- Heusler NbNi2Al(110), d_slab = 8.4 Å: PET-OMat-S (machine-learned potential) surface energy γ 1.89 J/m²
- hexagonal Li3Bi(0001) (space group P6_3/mmc), d_slab = 8.5 Å: PET-OMat-S (machine-learned potential) surface energy γ 0.30 J/m²
- t-HfO2(100), d_slab = 3.6 Å: MACE-MPA-0+D3(BJ) (machine-learned potential) surface energy γ 1.25 J/m²
- orthorhombic IrNi2Cu(110) (space group Pmmm), d_slab = 8.4 Å: PW91 surface energy γ 2.25 J/m²
- AuBe (space group P213), (001) surface, 9.3 Å film: PBE+SOC (remark: doubtful: it includes the strain energy of another functional's geometry) surface energy γ 1.08 J/m²
- Mo (space group Im-3m), (110) surface, 13.4 Å film: LDA (VWN) (remark: doubtful: it includes the strain energy of another functional's geometry) surface energy γ 3.29 J/m² [experimental value: Mo (Im-3m): mean surface energy 1.96 J/m² (solid-vapor, at the melting point)]
- tetragonal Ti2CN(110) (space group P4/mmm), d_slab = 8.5 Å: GGA-PBE (remark: doubtful: it includes the strain energy of another functional's geometry) surface energy γ 1.31 J/m²
- hexagonal SrAlGe(11-20) (space group P-6m2), d_slab = 8.7 Å: r²SCAN (remark: doubtful: it includes the strain energy of another functional's geometry) surface energy γ 0.87 J/m²
- rocksalt YN(001), d_slab = 4.9 Å: WC (remark: doubtful: it includes the strain energy of another functional's geometry) surface energy γ 1.18 J/m²
- Mg2ZnO3 (space group P-3m1), (10-10) surface, 10.4 Å film: GGA-PBE (remark: doubtful: it includes the strain energy of another functional's geometry) surface energy γ 2.48 J/m²
- rhombohedral ZnSiN2(11-20) (space group R-3m), d_slab = 4.2 Å: PET-OMat-S (machine-learned potential) surface energy γ 2.16 J/m²
- monoclinic Na4ZrCO6(100) (space group C2), d_slab = 14.0 Å: DFT-LDA (remark: doubtful: it includes the strain energy of another functional's geometry) surface energy γ 0.59 J/m²
- SnSiO4 (space group C2), (100) surface, 9.9 Å film: r²SCAN (remark: doubtful: it includes the strain energy of another functional's geometry) surface energy γ 1.53 J/m²
- cuprite (Cu2O), (111) face, d_slab = 4.8 Å: rigid-ion Morse (force field) surface energy γ 0.72 J/m²
- tetragonal ordered PbS0.5Se0.5(100) (space group P4/nmm), d_slab = 8.6 Å: r²SCAN (remark: doubtful: it includes the strain energy of another functional's geometry) surface energy γ 0.29 J/m²
- monoclinic TaMnGe4(100) (space group C2/m), d_slab = 16.5 Å: GGA-PBEsol surface energy γ 1.19 J/m²
- gamma-TiAl(110) (space group P4/mmm), d_slab = 4.0 Å: GGA-PBEsol (remark: doubtful: it includes the strain energy of another functional's geometry) surface energy γ 1.88 J/m²
- Fe3PtPdNi (space group Amm2), (010) surface, 3.7 Å film: GGA-PBEsol surface energy γ 2.36 J/m²
- In3GaAlAs5 (space group R3m), (11-20) surface, 8.4 Å film: MACE-MPA-0 (machine-learned potential) surface energy γ 0.46 J/m²
- FeB-type ZrSi(001), d_slab = 5.3 Å: MACE-MPA-0 (machine-learned potential) surface energy γ 2.22 J/m²
- WZ GaAs(11-20), d_slab = 6.0 Å: r²SCAN (remark: doubtful: it includes the strain energy of another functional's geometry) surface energy γ 0.67 J/m² [experimental value: GaAs (F-43m): surface energy 0.76 J/m² (single crystal, (110) face, double cantilever beam)]
- Cu2SeBr (space group R3m), (11-20) surface, 5.8 Å film: MACE-MPA-0 (machine-learned potential) surface energy γ 0.20 J/m²
- rhombohedral ordered AlP0.5As0.5(11-20) (space group R-3m), d_slab = 5.5 Å: GGA-PBE surface energy γ 0.95 J/m²
- K4NaCl5 (space group R-3m), (11-20) surface, 4.4 Å film: GGA-PBE surface energy γ 0.21 J/m²
- monoclinic ordered Ge0.5Si0.5O2(010) (space group Pc), d_slab = 5.1 Å: GGA-PBEsol surface energy γ 0.69 J/m²
- orthorhombic ScIn2N3(100) (space group Cmc2_1), d_slab = 10.7 Å: GGA-PBE surface energy γ 1.28 J/m²
- tetragonal VTaC2(110) (space group P4/mmm), d_slab = 6.5 Å: PET-OMat-S (machine-learned potential) surface energy γ 1.16 J/m²
- monoclinic TiTaSi4(010) (space group P2_1/m), d_slab = 7.1 Å: RPBE (remark: doubtful: it includes the strain energy of another functional's geometry) surface energy γ 1.27 J/m²
- trigonal HgCd2S2Se(11-20) (space group P3m1), d_slab = 6.4 Å: DFT-LDA (remark: doubtful: it includes the strain energy of another functional's geometry) surface energy γ 0.44 J/m²
- cubic Cu3Pt(111) (space group Pm-3m), d_slab = 6.5 Å: PW91 (remark: doubtful: it includes the strain energy of another functional's geometry) surface energy γ 1.39 J/m²
- Be2MnCo (space group Fm-3m), (110) surface, 3.7 Å film: optB88-vdW (remark: doubtful: it includes the strain energy of another functional's geometry) surface energy γ 2.49 J/m²
- TaAl12 (space group Im-3), (001) surface, 3.8 Å film: GGA-PBEsol (remark: doubtful: it includes the strain energy of another functional's geometry) surface energy γ 1.33 J/m²